Simulation summary

Calculations on an H atom (neighbours Zn at 1.64 Å (which has 4 O), Zn at 1.71 Å (3 O); nearest O at 2.58 and 2.64 Å) at interstitial H (charge -1; as H on metal; nearest metals Zn at 1.6 Å, Zn at 1.7 Å, In at 2.9 Å, In at 2.9 Å and Zn at 3.0 Å) in amorphous oxide with a metal composition of In:Ga:Zn = 1:1:4 with HSE06 on r²SCAN geometries (remark: such values missed their lab check, which had only other elements; a learned potential made the glass; usually not the lowest form at this charge) yield a C_Q (e²qQ/h) of ²H of 0.063 MHz and a quadrupole asymmetry parameter η of 0.48.

Calculations on an O vacancy with added S near the interface of amorphous SiO2 on amorphous InGaZnO4 (1.3 Å into the amorphous InGaZnO4 from interface 1) with DFT (r2SCAN) (remark: one site in one model; one charge is only metastable; the glass itself may hold the carrier; the passivant doesn't stay bonded at the defect; includes a wider rearrangement of the stack; an unsure charge correction; its depth differs with its charge; the same calculation in HSE06 missed its lab check) yield a (+6/+5) charge transition level above the VBM of amorphous InGaZnO4 of 2.22 eV.

Calculations on an H atom (of a hydroxyl; nearest O at 0.993 and 1.68 Å; its O has Ga at 1.92 Å (which has 4 O), Ga at 1.95 Å (5 O)) at interstitial H (charge +1; as a hydroxyl; nearest metals Ga at 2.3 Å, Ga at 2.4 Å, Ga at 2.7 Å, Ga at 2.9 Å and Ga at 3.0 Å) in Ga-Zn-O in the amorphous phase (Ga:Zn at. ratio 5:1) with DFT (r2SCAN) (remark: such values missed their lab check, which had only other elements; a learned potential made the glass) yield a C_Q (e²qQ/h) of ²H of 0.209 MHz and a quadrupole asymmetry parameter η of 0.11.

With HSE06 on r²SCAN+rVV10 geometries, we obtain for Mg,Mo co-doped antipolar orthorhombic Pbca HfO2 with 6.25% Mg and 6.25% Mo on the cation sites (zero stress, one Hf28Mg2Mo2O64 special quasirandom structure (SQS)) (remark: not checked against measurements) a HOMO offset relative to the polar orthorhombic Pca2_1 phase, with levels aligned at the anions of -0.11 eV and a CBM position referenced to the CBM of the polar Pca21 phase, using anion alignment of -0.07 eV.

Calculations on the aqueous oxidation of the Si-Si bond of Si(OH)3-Si(SiH3)3 (a cluster model of silicon) by HO2⁻ (3 further explicit waters, etchant at 1 mol/L, multistep oxidation) with ωB97M-V/C-PCM//B3LYP-D4 (remark: this method missed its lab check) yield a Gibbs free energy barrier at 25 °C (largest rise from the reactants or any preceding minimum) of 39.5 kJ mol⁻¹ and a log10(k_Eyring/s⁻¹) per bond at 25 °C with 1 mol/L etchant of 5.9.

Calculations on an H atom (neighbours Zn at 1.67 Å (which has 3 O), In at 1.94 Å (5 O); nearest O at 2.49 and 2.62 Å; H at 2.30 Å) at an O vacancy holding two H (charge 0; as two H on metals; the missing O was bonded to 3 In and 1 Zn; nearest metals In at 2.1 Å, In at 2.1 Å, Zn at 2.3 Å, In at 2.5 Å and Zn at 2.9 Å) in amorphous oxide with a metal composition of In:Ga:Zn = 3:1:1 with DFT (r2SCAN) (remark: such values missed their lab check, which had only other elements; a learned potential made the glass) yield a C_Q (e²qQ/h) of ²H of 0.068 MHz and a quadrupole asymmetry parameter η of 0.15.

With optB88-vdW//rev-vdW-DF2, we obtain for the SiH3N(CH3)2* → N(CH3)2* + SiH3* step on Si-terminated C54 TiSi2(111) at a pre-coverage of 8.8 Si nm⁻² (supercell area of 1.36 nm²) (remark: the same calculation in rev-vdW-DF2 missed its lab check on clean surfaces' barriers; it binds differently on the clean surface; the clean surface's value is doubtful) a transition-state energy relative to that on the clean surface, both referenced to the gas phase of 0.36 eV.

Calculations on a C atom (bonded to H and 2 C, and to Ni of the surface) of intact adsorbed pyrrole on pristine NiSi(010) in the Pnma setting with b as the smallest lattice parameter (θ = 0.89 nm⁻²) with r²SCAN+rVV10 (remark: the thin slab distorts; the surface is metastable, as it has a lower form) yield a C–H bond length of 1.08 angstrom, a min. C-C bond distance of 1.38 angstrom, an upper end of the C–C bond-length range of 1.50 angstrom, a bond length between adsorbate C and surface Ni of 2.17 angstrom and a height z (z = 0 at the top heavy atom of the adsorbate-free surface) of 2.0 angstrom.

With DFT (r2SCAN), we obtain for an osmium atom occupying a titanium lattice site in rutile titanium dioxide (P42/mnm) (charge +4, atom: Ti with 6 O at 1.87 to 2.13 Å, 3.7 Å from the defect) a net Bader charge on Ti in the ground state of 2.34 e and a Ti Bader charge variation ΔQ with respect to the perfect lattice of 0.00 e.

With r²SCAN ΔSCF, we obtain for an O atom (of a hydroxyl; neighbours Zn at 1.98 Å (which has 4 O), In at 2.17 Å (6 O), Zn at 2.19 Å (5 O); H at 1.013 Å; 1.01 Å from the defect) at interstitial H (charge +1; as a hydroxyl; nearest metals Zn at 2.4 Å, Zn at 2.5 Å, In at 2.5 Å, Ga at 2.7 Å and In at 2.7 Å) in amorphous oxide with a metal composition of In:Ga:Zn = 2:1:3 (remark: a learned potential made the glass; includes a lasting rearrangement of the glass; without the cell's charged background, about 0.2 eV higher per unit of positive charge) an O 1s BE shift vs. mean O BE of the defect-free film of 0.75 eV.

With DFT (PBEsol), we obtain for the band of the Al-O stretch of O bonded to three Al and Hf (mixed with the antisymmetric Al-O stretch of O bonded to three Al and Hf; Hf-O stretch of O bonded to three Al and Hf; one mode per cell) at the reacting site after the step HfCl4 → HfCl3* + Cl* on bare (0001) surface of α-Al2O3 (1.4 nm² surface cell) (remark: such values missed their lab check in r2SCAN+rVV10; other bonds also changed, which the equation doesn't show; the product may have lower forms) a harmonic wavenumber of 743 1/cm.

Calculations on a complex of a silicon atom occupying an aluminum lattice site and interstitial hydrogen in aluminum arsenide (charge 0, C3v symmetry, local vibrational mode: the highest of 2, mainly a stretch of Si-H) with HSE06 at r²SCAN's lattice yield a harmonic vibrational frequency (64-site supercell, single k-point) of 1780 1/cm.

Calculations on cleavage on the (110) plane of lead telluride (Fm-3m) (both surfaces Pb–Te terminated, initial interplanar distance 2.31 Å at the cleavage plane) with r²SCAN+rVV10 on r²SCAN geometries (remark: not checked against measurements; may depend on the slab's thickness) yield a relaxed W_sep (1×1 cell, total for the two surfaces) of 1.016 J/m².

Calculations on layered hexagonal (held flat) Al0.67Sc0.33N with Y on 16.7% of the cation sites (clamped to the wurtzite phase's (0001) plane at -2% biaxial strain, one quasi-random Al24Sc16Y8N48 cell) with r²SCAN+rVV10 yield an effective CN of N of 3.5 and a d_mean(N), bond length of 1.960 angstrom.

Calculations on t-HfO2:Gd (P42/nmc) with 6.25% Gd on the cation sublattice and 1.56% charge-compensating V_O on the O sublattice (on a (111) polar-phase template at +2% epitaxial strain, in its own energetically favored orientation, one Hf30Gd2O63 quasirandom configuration) with DFT (r2SCAN) (remark: the same calculation in r2SCAN+rVV10 missed its lab check; the tetragonal cell is distorted, and is tetragonal only on average) yield a total energy difference with respect to the Pca2_1 ferroelectric film of 10.7 meV per formula unit.

Calculations on an O atom (bonded to 3 In and 1 Zn; 2.95 Å from the defect) at an O vacancy (charge +2; the missing O was bonded to 1 In and 2 Ga; nearest metals Ga at 1.7 Å, In at 2.4 Å, Ga at 2.9 Å, Ga at 3.0 Å and In at 3.4 Å) in amorphous oxide with a metal composition of In:Ga:Zn = 3:2:1 with DFT (r2SCAN) (remark: such values missed their lab check; a learned potential made the glass; includes a lasting rearrangement of the glass) yield a ¹⁷O QCC (C_Q) of -1.91 MHz and a quadrupole asymmetry parameter η of 0.87.